wurtzite gallium nitride, nitrogen–manganese complex (N$_\text{i}$–Mn$_\text{Ga}$), charge -1, spin 2, about Cs symmetry, nucleus: Ga with 4 N at 1.85 to 1.94 Å, 3.36 Å from the atom with the most spin, mean of 2 alike by DD-PBE0 on HSE06 geometries -> ⁶⁹Ga nuclear quadrupole coupling eQV_zz/h -15.7 MHz, Voronoi spin population of the atom 0.003 electrons
beta-Ga2O3 (C2/m), Ca on Ga's site next to Li on Ga's site, charge 0, spin 1/2, on the Ga site with 4 O at a mean 1.84 Å and the Ga site with 6 O at a mean 2.00 Å, about C1 symmetry, nucleus: Ga with 4 O at 1.79 to 2.00 Å, 2.77 Å from the atom with the most spin by r2SCAN on HSE06 geometries -> ⁶⁹Ga nuclear quadrupole coupling eQV_zz/h 56.5 MHz, Voronoi spin population of the atom -0.002 electrons